DFT results

* cubic Cs₂SiH₆ (Fm3̄m, #225), +2% uniaxial strain along [001]: GAM total energy per atom referenced to zero strain 0.375 meV/atom, uniaxial normal stress (compression negative) 0.413 GPa